Computed values

monoclinic ZrO2 in P21/c, Ge on Zr's site next to Y on Zr's site, charge 0, spin 1/2, about C1 symmetry, nucleus: Zr with 7 O at 2.07 to 2.21 Å, 2.18 Å from the atom with the most spin; PBEsol on HSE06 geometries (remark: a lower, rearranged state exists); e²qQ/h (⁹¹Zr): -26.5 MHz; spin density integrated over the atom's Voronoi cell: -0.005 electrons
amorphous Ga2O3 (a-Ga2O3), O atom (bonded to 3 Ga; 3.69 Å from the defect) at interstitial H (charge +1; as a hydroxyl; nearest metals Ga at 2.4 Å, Ga at 2.5 Å, Ga at 2.5 Å, Ga at 2.6 Å and Ga at 3.0 Å); HSE06 on r2SCAN geometries (remark: such values missed their lab check; a learned potential made the glass); ¹⁷O quadrupole coupling constant (C_Q): 6.02 MHz
α-cristobalite SiO2(101) surface with 4.9 single silanol groups/nm², reaction O-SiHMe(OEt)* + H2O → O-SiHMe(OH)* + EtOH (co-reactant's ligand exchange; following O-H* + SiHMe(OEt)2 → O-SiHMe(OEt)* + EtOH; the grafted Si is bonded to one O of the surface), 1.63 nm² cell; HSE06-D3(BJ)//r2SCAN+rVV10 with a ωB97M-V cluster correction (remark: not checked against measurements); adsorption energy prior to reaction (negative values indicate binding): -0.76 eV; net energy change from isolated reactants to isolated products: 0.10 eV; reaction energy ΔEr before product desorption, referenced to the separated reactants: -0.73 eV; E_des of the gas-phase product: 0.83 eV
single ruthenium adatom on Ta(110) whose surface layer is a quarter Co; DFT-PBEsol (remark: not checked against measurements; the adatom is metastable, as it's lower once it enters or rearranges the surface; it may sink or react before it hops; it's partly embedded in the top layer; the added element's arrangement is assumed); adatom migration barrier for hopping in the most favorable direction: 1.285 eV; exchange diffusion barrier with a surface atom: 0.056 eV
monoclinic hafnium oxide in #14, Y_Hf–Sn_Hf pair, charge +1, spin 1, about C1 symmetry, nucleus: O with 3 Hf at 2.03 to 2.16 Å, 2.76 Å from the atom with the most spin; hybrid DFT (HSE06); isotropic ¹⁷O hyperfine constant A_iso: -4.34 MHz; axial component of the ¹⁷O hyperfine tensor, (A∥ − A_iso)/2: -4.88 MHz; ¹⁷O quadrupole coupling constant: -1.27 MHz; ηQ: 0.55; spin density integrated over the atom's Voronoi cell: 0.055 electrons; spin-up minus spin-down s occupation in the atom's PAW sphere: 0.002 electrons
SiHCl3* → SiCl3* + H* on Si-terminated IrSi(011) (b < a < c) with 5.1 F nm⁻² preadsorbed, 1.57 nm² cell; optB88-vdW//rev-vdW-DF2 (remark: the same calculation in rev-vdW-DF2 missed its lab check on clean surfaces' barriers); reaction barrier measured from the adsorbed reactant: 0.40 eV; transition-state destabilization relative to the clean surface, both energies referenced to the gas (positive = less stable): 0.26 eV
Si vacancy with added H near the interface of SiO2 on 4H-SiC(11-20), 2.3 Å into the 4H-SiC from interface 1; HISS (remark: one site in one model; shallow levels aren't counted; the passivant doesn't stay bonded at the defect; the defect moves or rebonds away from this site; its rebonding leaves an atom further out short of a bond; its depth differs with its charge); stable charge state q at EF = EV (4H-SiC): 2 e; lowest-formation-energy charge state at the 4H-SiC conduction band minimum: -3 e
ZrPtGa in #189; DFT (r2SCAN) (remark: not checked against measurements; the phonons aren't converged; the lattice has imaginary phonons at 295 K in one or more functionals); ρλ along the a axis at constant λ: 416 ×10⁻¹⁶ Ω m²; (ρ₀λ)_c, constant mean free path: 9.68 ×10⁻¹⁶ Ω m²; ρλ averaged over directions at constant λ: 27.8 ×10⁻¹⁶ Ω m²
cobalt replacing nickel at a Σ9 (221)/[1-10] symmetrical tilt grain boundary in NiAl with the CsCl structure, 1.35 solute atoms per nm²; LDA + Landauer transport (remark: the same calculation in r2SCAN missed its lab check on pure metals' clean boundaries; a lower structure may exist; the solute hardly binds there; the solute's site lies off the boundary plane; what a magnetic solute adds depends strongly on the functional; the functionals differ on the solute's moment; may not be converged; its magnetic state is unsure); ΔγGB (specific resistance change from the clean GB): 0 fΩ m²; resistance-area product: 1.04 fΩ m²; mean electron reflectivity: 52.6 %; G/A (Landauer): 0.5048 ×10¹⁵ S/m²
Si vacancy near the interface of HfO2/SiO2 on Si0.75Ge0.25(001) pseudomorphically strained to Si, 4.5 Å into the Si0.75Ge0.25 from interface 4, the lower (001) face of Si0.75Ge0.25 against SiO2, at a site bonded to 1 Ge + 3 Si; hybrid DFT (HSE06) (remark: one site in one model); total spin moment in charge state +1: 1 Bohr magnetons; shortest Si-Ge distance across the vacancy in charge state +1: 3.61 Å; maximum Hirshfeld spin moment on a single atom (Si), charge state +1: 0.48 Bohr magnetons
AlN in P63mc, interstitial Mg at the threading mixed (a+c) dislocation, Burgers vector 1/3⟨11-23⟩, line along [0001], glide plane (1-100), lowest core structure found, one defect per 10.0 Å of line; HSE06 on r2SCAN geometries (remark: not checked against measurements); charge transition level ε(0/-1) in the bulk, relative to the VBM: 5.36 eV; charge transition level ε(-1/-2) in the bulk, relative to the VBM: 5.46 eV
hexagonal germanium dioxide, V_Ge–F_O pair, charge 0, spin 1/2, about C1 symmetry, nucleus: Ge with 4 O at 1.73 to 1.74 Å, 4.39 Å from the atom with the most spin; PBEsol on HSE06 geometries (remark: the isotropic part lacks core polarization); isotropic ⁷³Ge hyperfine constant: 1.29 MHz; ⁷³Ge axial hyperfine parameter b (defined by A∥ = a + 2b): -0.05 MHz